{"compound": "AgLi3F4", "space_group": "Pm-3m", "method": "WC", "remark": "doubtful: it includes the strain energy of another functional's geometry", "energy of mixing from LiF and AgF in the Fm-3m structure [meV/atom]": 199.4}